DFT results

When a neutral vacant tungsten site (site 3 of 3) in monoclinic W3VS5Se3 [Pm] (24-atom supercell) is calculated with optPBE-vdW, the mean density of states in a window of roughly ±0.4 eV centred on EF is 0.416 states/eV per atom.
When a gallium-for-aluminum substitution (next to 3 As and 1 Sb) in monoclinic In5Al2As4Sb3 [Cm] (substitution level 1/6) is calculated with DFT-LDA, the calculated occupied-unoccupied gap is 0.000 eV.
We ran PBEsol+SOC on monoclinic Ag2MnCr2S6 [C2/m] and found that its largest local magnetic moment (spin contribution) is 3.033 μ_B and its max. abs. orbital moment on a single atom is 0.025 μ_B.
When Br substituting for P in MoP [P3m1] (1 in 18) is calculated with DFT (PBEsol), the substitution energy is 3.6 eV.
When a bismuth-for-cadmium substitution in orthorhombic perovskite cadmium metastannate (substitution level 1/8) is calculated with DFT (PBEsol) (remark: doubtful), the substitution energy is 0.6 eV.
We ran DFT-LDA on a neutral O vacancy (site 4 of 4) in TaNbO4 [I41] (24-atom cell) and found that its calculated occupied-unoccupied gap is 0.000 eV.
We ran DFT (PBEsol) on orthorhombic Hg3Zn2SeTe4 [Imm2] and found that its Hill shear modulus is 17.08 GPa, its Hill-averaged Young's modulus is 45.69 GPa, its Poisson's ratio (Hill) is 0.338, its isotropic aggregate VP is 3.112 km s⁻¹, its isotropic aggregate VS is 1.541 km s⁻¹ and its θD^el is 164.8 K.
We ran vdW-DF2 on orthorhombic Hf2TiN(0 1 0) [Immm] (film 6.1 angstroms in thickness) (remark: doubtful: it includes the strain energy of another functional's geometry) and found that its γ_surf is 1.7 J/m^2.
When neutral nitrogen in an interstitial position in cubic CaCu7O12 [Im-3] (supercell size: 40 atoms, reference: pure elements) is calculated with DFT-LDA (remark: doubtful: it includes the strain energy of another functional's geometry), the energy of formation is 1.0 eV.
When tetragonal Ga4PBiSb2 [P-42m] is calculated with PET-OMat-S (machine-learned potential), the volume is 28 Å³ per atom.
When a ruthenium-for-silicon substitution in thortveitite (scandium pyrosilicate) (substitution level 1/8) is calculated with hybrid DFT (HSE06), the cell length a is 6.557 Å, the unit cell dimension b is 8.515 Å, the unit cell dimension c is 4.732 Å, the average distance from the impurity site to the 4 nearest atoms is 1.887 Å and the lattice volume change on a per-atom basis is 1.761 %.
When a magnesium-for-manganese substitution in tetragonal MnPd5S [P4/mmm] (substitution level 1/4) is calculated with DFT (PBEsol), the mean density of states in a window of roughly ±0.4 eV centred on EF is 0.421 states/eV per atom, the spin polarization around the Fermi energy is 15.23 %, the total spin magnetic moment of the cell is 14.49 μ_B and the largest local magnetic moment (spin contribution) is 4.144 μ_B.
We ran rVV10 on a neutral F vacancy in BiSF [Pnma] (24-atom cell, from the pure elements) and found that its energy of formation is 4.3 eV.
When a neutral H interstitial in Sn2Ge3Si3 [Amm2] (32-atom cell, from the pure elements) is calculated with MACE-MPA-0 (machine-learned potential), the energy of formation is 0.7 eV.
When orthorhombic NaCd7O8 [Fmmm] (near pair) is calculated with HISS (remark: doubtful: it includes the strain energy of another functional's geometry), the defect–defect interaction energy (negative if attractive) is 0.085 eV.
When a lead-for-cobalt substitution (12-fold site) in hexagonal Co2Al5 [P63/mmc] (substitution level 1/8) is calculated with HISS, the mean density of states in a window of roughly ±0.4 eV centred on EF is 0.269 states/eV per atom.
When monoclinic YMoN3 [C2/c] is calculated with DFT (r2SCAN), the lowest photon energy hν with α ≥ 10 μm⁻¹ is 2.644 eV, the R at 589 nm is 27.59 %, the refractive index at a wavelength of 589 nm is 3.213, the k (589 nm) is 0.000, the refractive index at a wavelength of 193 nm is 2.147 and the k (193 nm) is 1.638.
When a neutral S vacancy (next to 2 Pt and 1 Ta) in TaPt2S2Se4 [Cm] (27-atom cell) is calculated with rVV10, the mean density of states in a window of roughly ±0.4 eV centred on EF is 0.432 states/eV per atom.
When AlIn2B3P3Sb3 [P31m] is calculated with PBEsol+D3, the calculated energy gap is 0.5 eV.
When monoclinic Sc6Se5(0 1 0) [C2/m] (film 11.3 angstroms in thickness) is calculated with DFT (r2SCAN), the γ_surf is 0.8 J/m^2.
We ran DFT (r2SCAN) on a neutral lead-on-selenium antisite defect (site 4 of 4) in trigonal MgPb2Se3 [P-3m1] (48-atom supercell) (remark: doubtful: the moment doesn't fit the electron count, so bands are partly filled on this k-mesh) and found that its total spin magnetic moment of the cell is 1.778 μ_B and its largest local magnetic moment (spin contribution) is 0.545 μ_B.
When Cd substituting for In (next to 1 P and 3 Sb) in In3Ga3PSb5 [Cm] (1 in 9) is calculated with hybrid DFT (HSE06), the calculated largest energy gap near the Fermi level is 0.322 eV and the calculated occupied-unoccupied gap is 0.000 eV.
When rhombohedral Sc4Zn3Al(11-20) [R-3m] (film 9.4 angstroms in thickness) is calculated with DFT (PBEsol), the γ_surf is 1.5 J/m^2.
When a bismuth-for-tellurium substitution (site 3 of 4) in orthorhombic TiMo3Te8 [Pmm2] (substitution level 1/16) is calculated with DFT-LDA, the mean density of states in a window of roughly ±0.4 eV centred on EF is 0.455 states/eV per atom.